(110)-oriented Tl2RuCl2Br4 surface (C2/m, monoclinic), 11.3 Å thick by DFT-HSE06 -> electron affinity 5.5 eV
(11-20)-oriented In3GaPSb3 surface (R3m, rhombohedral), 4.4 Å thick by DFT-r2SCAN -> electron affinity 3.7 eV
(100)-oriented K2CdGeSe4 surface (I-4, tetragonal), 7.5 Å thick by HISS -> electron affinity 3.5 eV
(11-20)-oriented SnZrBr6 surface (R-3, rhombohedral), 10.2 Å thick by r2SCAN+D3(BJ)-ATM -> electron affinity 4.6 eV
MgZn2S3 (Cmc21), (100) surface, 5.8 Å film by HISS -> electron affinity 2.9 eV
ScSbSe2Te (Cm), sheet, 2 layers by N12 (remark: doubtful) -> electron affinity 3.6 eV
PtSe2Br2, neutral V_Se center in a sheet, 20-atom supercell by DFT-HSE06 (remark: doubtful) -> electron affinity 6.1 eV
LiSbS (P21/m), (100) surface, 8.8 Å film by DFT-PBEsol -> electron affinity 4.0 eV
ZrBrCl, neutral Cl_Br center in a sheet, 36-atom supercell by SCAN+rVV10 (remark: doubtful) -> electron affinity 3.0 eV
(100)-oriented EuFCl surface (P4/nmm, tetragonal), 10.1 Å thick by DFT-r2SCAN -> electron affinity 1.3 eV
LiLaAg2P2, slab cut parallel to the (10-10) plane, thickness t ≈ 15 Å (ordered-cell indices) by DFT-HSE06 -> electron affinity 4.3 eV
WMoSi2C4 (P3m1), (11-20) surface, 7.7 Å film by DFT-r2SCAN -> electron affinity 4.7 eV
CuVO3 (Cm), (010) surface, 9.4 Å film by DFT (LDA) -> electron affinity 5.1 eV
(100)-oriented Cs2TeCl4Br2 surface (I4/mmm, tetragonal), 11.3 Å thick by DFT-r2SCAN -> electron affinity 3.9 eV
(010)-oriented scandium niobate surface (C2/c, monoclinic), 5.2 Å thick by DFT-r2SCAN (remark: doubtful: the cells may differ in a second way, such as a distortion that only some of them made, so their differences needn't come from the stated change) -> electron affinity 2.9 eV
ZrSnTe4 (Cmc21, orthorhombic), two-dimensional structure, 1-layer by rev-vdW-DF2 -> electron affinity 4.2 eV
InSnSe3 (P-1), (001) surface, 7.2 Å film by DFT-HSE06 -> electron affinity 3.3 eV
(11-20)-oriented Mg2HgZnTe4 surface (P3m1, trigonal), 6.7 Å thick by DFT-PBEsol -> electron affinity 3.6 eV
CaInBr3, slab cut parallel to the (010) plane, thickness ~14 Å, Tl replacing the outermost In atoms by DFT-PBEsol -> electron affinity 2.7 eV
(100)-oriented Ca2CrN3 surface (P-1, triclinic), 9.4 Å thick by DFT-HSE06 -> electron affinity 1.4 eV
(110)-oriented α-lithium oxide surface, 8.1 Å thick by DFT-PBEsol -> electron affinity 1.4 eV
(100)-oriented BeTl2SiTe4 surface (I-42m, tetragonal), 8.3 Å thick by DFT-r2SCAN -> electron affinity 4.8 eV
(11-20)-oriented Bi2Sb2Te3 surface (R-3m, rhombohedral), 8.7 Å thick by HISS -> electron affinity 4.2 eV
(100)-oriented BaSrMgAs2 surface (Cmc21, orthorhombic), 4.5 Å thick by DFT-PBEsol -> electron affinity 1.7 eV